DFT results

compound; space group; case; method; frequency of the lowest Γ-point optical mode (negative values denote imaginary frequencies) [cm⁻¹]
Mn₃Co₂NiSi₆; Cmmm; -; MACE-MPA-0 (machine-learned potential); -87.00
GeSiC2; P3m1; +3.6% biaxial strain in the (11-20) plane; DFT (LDA); 205.0
B2 LaMg; Pm-3m; +0.5% biaxial strain in the (110) plane; DFT-PBE; 189.3
trimagnesium diantimonide; P3̄m1; biaxially strained by -3% in the (101̄0) plane; DFT-PBEsol; 76.53
Pr₂SnAu₂; P4/mbm; -; PET-OMat-S (machine-learned potential); 41.44
Li2BaSrCl6; P4/mmm; -; PET-MAD-S 1.6 (machine-learned potential); -55.89
Sn₂InTaO₆; P4/mmm; -; r²SCAN+rVV10; -229.8
hexagonal Na3Sb; P63/mmc; +1.5% biaxial strain in the (0001) plane; PET-OMAD-S (machine-learned potential); 43.76